Computed values

HfAs (P4/nmm, No. 129) | DFT-HSE06 | calculated band gap 0.00 eV
PtSeTe (P3m1, No. 156) | rVV10 | calculated band gap 0.00 eV